Calculated properties

## HfWB$_2$ (Amm2)
r2SCAN results
free-carrier plasma energy without interband screening: 3.37 eV
minimum principal-axis bare plasma energy ħω_p,min: 2.82 eV
lowest plasmon energy: 22.84 eV
solar absorptance of an opaque sample: 44 %
luminous transmittance of a 10 nm thick film: 22 %
hyperbolic bandwidth: 0.00 eV

## hexagonal Li$_2$Ca
r2SCAN results
hyperbolic bandwidth: 0.00 eV
⟨ε$_2$^inter⟩ (800–2500 nm): 7.7

## Y3PtIn3Ge2 (P-62m)
r2SCAN results
mean Bader charge on yttrium atoms: 1.61 e
mean Bader charge on platinum atoms: -1.72 e
mean Bader charge on indium atoms: 0.00 e
mean Bader charge on germanium atoms: -1.56 e

## GaSn$_2$Sb (I$\bar{4}$2d)
r2SCAN+rVV10 results
minimum Ga–Sn interatomic distance: 2.64 Å
minimum Sn–Sb interatomic distance: 2.86 Å

## La$_2$H$_2$ICl$_3$ (P3m1)
r2SCAN+rVV10 shifted to the HSE06 gap results
E$_{onset}$ (direct absorption, α = 1/μm): 4.53 eV
computed optical absorption onset relative to E$_g$: 0.01 eV
E$_{onset}$ (direct absorption, α = 10/μm): 4.85 eV
α at 589 nm (direct transitions only): 0.00 per μm
ideal PCE at 0.5 μm absorber thickness (direct transitions only): 0.0 %

## Sr$_7$Pd$_4$O$_{15}$ (Pc)
r2SCAN results
mean Bader charge on strontium atoms: 1.62 e
mean Bader charge on palladium atoms: 1.41 e
mean Bader charge on oxygen atoms: -1.13 e

## Sr$_2$Cu$_3$Al$_6$ (P$\bar{6}$2m)
r2SCAN results
reflection dip wavelength λ$_{dip}$: 430 nm
reflectance at the dip minimum: 53 %

## Na$_2$CeNpTe$_4$ (P2/m)
HSE06 results
computed direct band gap: 1.49 eV

## MgIn$_2$Ga$_6$ (P6/mmm)
r2SCAN results
mean Bader basin volume V$_{Bader}$ of Mg: 9.5 Å^3
mean Bader basin volume V$_{Bader}$ of In: 24.5 Å^3
mean Bader basin volume V$_{Bader}$ of Ga: 22.4 Å^3

## ordered Cs$_{1.5}$Na$_{0.5}$CO$_3$ (P$\bar{3}$m1)
r2SCAN results
mean Bader basin volume V$_{Bader}$ of Cs: 33.9 Å^3
mean Bader basin volume V$_{Bader}$ of Na: 9.8 Å^3
mean Bader basin volume V$_{Bader}$ of C: 3.4 Å^3
mean Bader basin volume V$_{Bader}$ of O: 17.2 Å^3

## Cu$_3$MgV$_4$O$_{14}$ (P1)
r2SCAN+U results
energy separation between the spin-up and spin-down valence band maxima: 0.09 eV
energy of the other spin channel's band edge above the conduction band minimum: 0.07 eV

## Ba2InTiO6 (Fm-3m)
r2SCAN results
Ba-5d N(E$_F$) per eV per Ba atom: 0.038
In-5s N(E$_F$) per eV per In atom: 0.001
In-5p N(E$_F$) per eV per In atom: 0.023
Ti-3d N(E$_F$) per eV per Ti atom: 0.021
O-2p N(E$_F$) per eV per O atom: 0.92